Calculated properties

Crystal; Symmetry; Case; Theory; Result
tetragonal Y2FeAlC; P4/mmm, no. 123; -; r²SCAN; "real permittivity ε′ at 633 nm 7.3; optical dielectric constant (imaginary part, 633 nm) 22"
tetragonal Sr4SiAs4; P42/nmc, no. 137; -; r2SCAN+rVV10 shifted to the HSE06 gap; "calculated absorption onset relative to the band gap 0.54 eV; direct absorption onset at α = 10 μm⁻¹ 1.99 eV; direct contribution to the absorption coefficient at 589 nm 12 per μm; ideal solar cell efficiency for a 0.5 μm thick absorber with direct absorption only 20.0 %"
monoclinic Pd3Pt4Cu; C2/m, no. 12; -; r²SCAN; "ε_2^inter(3 eV) 11; ε_2^inter(5 eV) 4.4"
tetragonal Sr4Mg3Ga; P4/mmm, no. 123; -; r²SCAN; "EFG tensor eigenvalue V_zz for Ga -2.07 ×10²¹ V/m²; electric field gradient asymmetry η at the gallium nucleus 0.00; absolute value of the nuclear quadrupole coupling constant of gallium 8.57 MHz; highest-frequency Ga NQR line 4.29 MHz"
Mg3RhIn3; P63/mmc; -; r²SCAN; "EFG tensor eigenvalue V_zz for Mg 1.97 ×10²¹ V/m²; electric field gradient asymmetry η at the magnesium nucleus 0.11; absolute value of the nuclear quadrupole coupling constant of magnesium 9.49 MHz; highest-frequency Mg NQR line 2.84 MHz; EFG tensor eigenvalue V_zz for Rh -1.07 ×10²¹ V/m²; electric field gradient asymmetry η at the rhodium nucleus 0.00"
monoclinic MgCuAu4; C2/m, no. 12; -; r²SCAN; "C44 50.3 GPa; C55 29.7 GPa; C66 56.3 GPa; C15 -5.6 GPa; C25 -0.5 GPa; C35 12.4 GPa"
tetragonal ScAu2Al2; I4/mmm, no. 139; -; r²SCAN; "mean Bader charge on scandium atoms 1.69 e; mean Bader charge on gold atoms -2.65 e; mean Bader charge on aluminum atoms 1.80 e"
Sc2Ir5ZnSi2; P4/mbm; -; r²SCAN; "lightness in the CIE L*a*b* color space 79; a* value 0.00; color parameter b* 8; chroma C* 8"
orthorhombic Zr5Ru6Sb; Immm, no. 71; 121Sb Mössbauer spectrum; r²SCAN; "δ(Sb) relative to InSb 3.11 mm/s; Sb quadrupole interaction eQV_zz -1.21 mm/s; EFG tensor eigenvalue V_zz for Sb 2.75 ×10²¹ V/m²; electric field gradient asymmetry η at the antimony nucleus 0.34"
tetragonal CaB2C; P42/mbc, no. 135; -; r²SCAN; "real permittivity ε′ at 633 nm 0.03; optical dielectric constant (imaginary part, 633 nm) 4.4"
orthorhombic CoVO4; Cmcm, no. 63; -; r2SCAN+U shifted to the HSE06 gap; "direct absorption onset at α = 1 μm⁻¹ 3.70 eV; calculated absorption onset relative to the band gap 0.59 eV; direct absorption onset at α = 10 μm⁻¹ 4.04 eV; direct contribution to the absorption coefficient at 589 nm 0.00 per μm; ideal solar cell efficiency for a 0.5 μm thick absorber with direct absorption only 0.9 %"
tetragonal Y2Ni4ZnP3; P-4m2, no. 115; -; r²SCAN; ρλ along the worst axis 19.8 ×10⁻¹⁶ Ω m²